First-principles data

| formula | symmetry | case | theory | result |
|---|---|---|---|---|
| SrRh4P3 | P4/mmm | +1.2% shear strain between [110] and [001] | MS1 | density of electronic states g(E) within roughly 0.2 eV on either side of the Fermi level 0.314 states/eV per atom |
| ferruccite (sodium fluoroborate) | - | - | HSE06@PBE | theoretical smallest valence-to-conduction band gap at the same k-point 10.85 eV |